| crystal | space group | case | method | remark | result |
|---|---|---|---|---|---|
| Rh(Me-amd)(CO)2(g) + PH3(g) → Rh(PH2)(CO)2(g) + HMe-amd(g) | - | HMe-amd: N,N'-dimethylacetamidine, Me-amd: N,N'-dimethylacetamidinate | transition-state theory with Eckart tunneling on ωB97M-V//ωB97X-D3(BJ) | this method missed its lab check on rates | log₁₀ reaction probability per collision (100 °C, high-pressure limit) -10.6; log₁₀ reaction probability per collision (200 °C, high-pressure limit) -9.3; log₁₀ reaction probability per collision (300 °C, high-pressure limit) -8.5; log₁₀ reaction probability per collision (400 °C, high-pressure limit) -7.9 |
| zinc-blende gallium arsenide | F-43m | antisite Ga on the As sublattice neighboring a N atom occupying an As lattice site, charge 0, spin 1, about Cs symmetry, nucleus: As with 4 Ga at 2.45 to 2.47 Å, 4.02 Å from the atom with the most spin, mean of 2 alike, the higher in isotropic coupling's size of 2 such | DD-PBE0 on HSE06 geometries | the ground state is unsure; the isotropic part lacks core polarization | A_iso(⁷⁵As) 22.0 MHz; ⁷⁵As dipolar hyperfine coupling A_dip (A∥ = A_iso + 2A_dip) 8.87 MHz |
| α-cristobalite SiO2(101) with 4.9 single silanols per nm² | - | reaction O-Si(SiCl3)Cl(OH)* + H2O → O-Si(SiCl3)(OH)2* + HCl (co-reactant's ligand exchange; following O-H* + Si2Cl6 → O-Si(SiCl3)Cl2* + HCl and then O-Si(SiCl3)Cl2* + H2O → O-Si(SiCl3)Cl(OH)* + HCl; the grafted Si is bonded to one O of the surface; SiCl3 = trichlorosilyl), 1.63 nm² cell | r2SCAN+rVV10 | - | highest occupied level of the slab relative to the vacuum level before the reaction -7.73 eV; position of the initial slab's lowest empty electronic state relative to E_vac -1.68 eV; surface-normal dipole of the simulation cell at the TS minus that of the surface before reaction (positive outwards) -0.48 e Å; Hirshfeld charge on the reacting Si atom in the transition state 0.42 e |
| reaction Hf(NH3)(Cp)* → Hf(Cp)* + NH3* on Hf/N-terminated HfN(100) | - | - | r2SCAN+rVV10//rev-vdW-DF2 | the same calculation in rev-vdW-DF2 missed its lab check; only an estimate, as no saddle converged | activation energy from the adsorbed reactant 0.29 eV |
| indium zinc oxide (amorphous, 2 In per 1 Zn) | - | Zn atom (bonded to 4 O; 3.97 Å from the defect) at an O vacancy holding one H (charge +1; as H on metal; the missing O was bonded to 3 In; nearest metals In at 2.0 Å, In at 2.3 Å, In at 2.4 Å, In at 3.1 Å and In at 3.2 Å) | DFT-r2SCAN | not checked against measurements; a learned potential made the glass; the structure isn't a minimum in HSE06; without the cell's charged background, about 0.2 eV higher per unit of positive charge; with the core hole its sign may differ | Zn 1s binding energy shift in the initial-state approximation, relative to the Zn mean in the pristine film -0.11 eV; change in the atom's initial-state Zn 1s binding energy on introducing the defect 0.01 eV |
| bixbyite lanthana | - | Pd interstitial | DFT-HSE06 | a lower state may be missing; a charge may not be stable; this method missed its lab check on levels | ZPL (e⁻ capture at q = +1) 2.85 eV; relaxation energy E_rel (electron capture, initial charge +1) 1.89 eV; emission peak energy for radiative electron capture in charge state +1 0.96 eV; FWHM at 300 K of the luminescence from electron capture by a centre of charge +1 0.80 eV |
| a shorted capacitor of tetragonal (P4mm) PbZr0.5Ti0.5O3 (001) between Cr(001) electrodes | - | 16 cation planes thick, ending in (Zr,Ti)O2 below and PbO above, ordered alloy, bcc Cr strained to fit the film, abrupt single-domain model, polarized away from the top interface, planes counted from the interface that the polarization points away from | r2SCAN+rVV10 | not checked against measurements | Bader charge averaged over the cations in cation plane 13 1.40 e; Bader charge averaged over the cations in cation plane 14 2.45 e; Bader charge averaged over the cations in cation plane 15 1.38 e; Bader charge averaged over the cations in cation plane 16 1.91 e |
| Cl-passivated 2×1 Ge(100) surface with each dimer atom capped by a single Cl | - | recoil ejection of GeCl from the surface, kick 25° from the outward normal at a random open azimuth to the group GeCl as a whole, which has 3 Ge-Ge bonds to the surface and whose Ge lies 2.03 Å below the highest atom, 1.28 nm² cell at 0 K, one trajectory after a recoil of 6.356 eV, the departing fragment being the kicked atoms with any ligands that hung on them, less any that have broken away | r2SCAN molecular dynamics | - | magnetic moment within the departing fragment's atomic spheres at 18.79 fs 0.00 μB; magnetic moment within the departing fragment's atomic spheres at 36.4 fs 0.00 μB; magnetic moment within the departing fragment's atomic spheres at 61.09 fs 0.10 μB; magnetic moment within the departing fragment's atomic spheres at 91.37 fs 0.02 μB; magnetic moment within the departing fragment's atomic spheres at 122.53 fs 0.00 μB; magnetic moment within the departing fragment's atomic spheres at 158.26 fs 0.00 μB |
| HBr on Pt(111) precovered with 0.25 ML O in fcc sites, (2×2) cell | - | molecularly adsorbed at 0.94 per nm² | r2SCAN+rVV10 | at best metastable, as a reacted form is lower in r2SCAN+rVV10 | shortest Br(adsorbate)-Pt(surface) bond length 2.69 angstrom; minimum H-bond length, adsorbate Br-H···O (H···acceptor distance) 2.04 angstrom; largest-magnitude change in Br-H bond length on adsorption (signed) 0.026 angstrom |
| a-SiOₓ (x = 1.75, Si40O70 model) | - | reaction Si-O + HCl → Si-Cl + H-O of one molecule with one Si-O bond, at one 1.64 Å bond picked for a low product, with the attacked Si bonded to 3 O and 1 Si, and the leaving O to 2 Si at an angle of 139° to the bond | r2SCAN on r2SCAN+rVV10 geometries | not checked against measurements; the glass is a bond-switching model | pre-reactive complex energy relative to the separated reactants (free molecule and empty glass) 0.94 eV |
| Sr adatom on free-standing 1L 1H-WS2 with a WS6 nanopore (one W and all six S bonded to it absent) | - | - | r2SCAN+rVV10 | not checked against measurements; the empty opening is metastable; leaving the opening costs more | out-of-plane migration barrier through the layer from the landing site 0.97 eV |
| the gas-phase dissociative ionization e⁻ + InMe2(OAc) → InMe(OAc) + CH3⁺ + 2 e⁻ | - | - | CCSD(T)//ωB97X-D3(BJ) | not checked against measurements | thermochemical threshold E_th(0 K) 12.61 eV |
| CH3OH* → CH3* + OH* on CO-precovered Rh(211) (9.4 CO/nm²) | - | 1.07 nm² of surface per periodic cell | RPBE//rev-vdW-DF2 | the layer rearranges into a higher form than its reference, and a lower one may exist | activation energy of the reverse reaction from the separately adsorbed products 1.53 eV |
| clean (001) face of TiSi2 in the C54 structure | - | F atom (bonded to C, and to Ti of the surface) of intact adsorbed octafluorocyclobutane, θ = 0.64 nm⁻² | PBEsol ΔSCF on r2SCAN+rVV10 geometries | its lab check passed, but had no case like this; the thin slab distorts; the surface is metastable, as it has a lower form; at best metastable, as a reacted form is lower | BE(F 1s) relative to the Fermi edge with single-line experimental calibration 688.53 eV |
| LiF (100) surface | - | ligand transfer F* + BCl3 → Cl* + BFCl2, which hands Cl to a top Li atom (originally bonded to 5 F), simulation cell with a 1.18 nm² cross-section parallel to the surface | HSE06-D3(BJ)//r2SCAN+rVV10 | r2SCAN+rVV10 missed its lab check on barriers; a lower path may exist; the saddle may be that of another motion | forward activation barrier starting from the adsorbed reactant 0.52 eV; transition state energy with respect to the separated reactants -0.50 eV; reverse barrier (from the adsorbed state) 0.49 eV |
| Pt(MeCp)Me3 adsorbed on bare Cu2O(111) | - | molecularly adsorbed at 0.81 per nm² | r2SCAN+rVV10 | partly dissociated, with a bond stretched by over 18% | shortest Pt(adsorbate)-Cu(surface) bond length 2.62 angstrom; shortest Pt(adsorbate)-O(surface) bond length 2.23 angstrom; shortest C(adsorbate)-Cu(surface) bond length 2.08 angstrom; shortest H(adsorbate)-Cu(surface) bond length 1.76 angstrom; largest-magnitude change in Pt-C bond length on adsorption (signed) 1.895 angstrom; largest Δd(C-C) on adsorption -0.054 angstrom |